Computed values

Gd3Fe4CmO12 (Pm, no. 6) by r2SCAN+U => shortest Fe–O bond length 2.01 angstrom, shortest Gd–O bond length 2.28 angstrom, minimum Cm–O interatomic distance 2.32 angstrom
Li2Ti2Ir2GaSi (P-4m2, no. 115) by r2SCAN => shortest Ir–Si bond length 2.57 angstrom, shortest Ti–Ir bond length 2.57 angstrom, shortest Li–Ti bond length 2.60 angstrom, shortest Li–Ga bond length 2.61 angstrom
RhZnIn (P-62m, no. 189) by r2SCAN => shortest Rh–Zn bond length 2.54 angstrom, shortest Rh–In bond length 2.77 angstrom
YbPdP (I41md, no. 109) by r2SCAN => shortest Pd–P bond length 2.35 angstrom, shortest Yb–P bond length 3.04 angstrom
BaMn2C2 (I4/mmm, no. 139) by r2SCAN => shortest Mn–C bond length 2.00 angstrom, shortest Ba–C bond length 3.31 angstrom
Fe2Rh9Cu (P4/mmm) by r2SCAN => shortest Fe–Rh bond length 2.66 angstrom, shortest Rh–Cu bond length 2.67 angstrom, smallest rhodium–rhodium separation d_min 2.67 angstrom
ordered Hf0.5Ti2.5Ru2 (P4/mmm, no. 123) by r2SCAN => shortest Ti–Ru bond length 2.64 angstrom, shortest Hf–Ti bond length 2.97 angstrom
Zr5CBi3 (P63/mcm, no. 193) by r2SCAN => shortest Zr–C bond length 2.36 angstrom, smallest zirconium–zirconium separation d_min 2.97 angstrom, shortest Zr–Bi bond length 3.01 angstrom
Ba2AuP (R-3m, no. 166) by r2SCAN+rVV10 => shortest Ba–P bond length 3.18 angstrom, shortest Ba–Au bond length 3.42 angstrom
CaCuAuSi2 (I-4m2, no. 119) by r2SCAN => smallest silicon–silicon separation d_min 2.33 angstrom, shortest Au–Si bond length 2.48 angstrom, shortest Cu–Si bond length 2.48 angstrom, shortest Ca–Si bond length 3.16 angstrom
ZrTaSi2As2 (P4mm, no. 99) by r2SCAN => smallest silicon–silicon separation d_min 2.51 angstrom, shortest Ta–Si bond length 2.69 angstrom, shortest Ta–As bond length 2.71 angstrom, shortest Zr–As bond length 2.74 angstrom
BaSmFe2O5 (P4/mmm, no. 123) by r2SCAN+U => shortest Fe–O bond length 2.00 angstrom, shortest Sm–O bond length 2.46 angstrom, shortest Ba–O bond length 2.80 angstrom